## BaPtAuIn (R3m)
r2SCAN meta-GGA results
L* value: 77
a* (CIELAB colour): 6
CIELAB b*: 9
CIELAB chroma C*: 11

## Sr$_{2}$Pd$_{4}$AuBi$_{3}$ (P-4m2)
r2SCAN+rVV10 results
DOS at E$_{F}$ with SOC: 0.44 per eV per atom